Simulation summary

PbAg2SnS4 [Imma] by vdW-DF-C09 (remark: doubtful: it includes the strain energy of another functional's geometry) → energy relative to the I222 (form 1) structure -45.41 meV/atom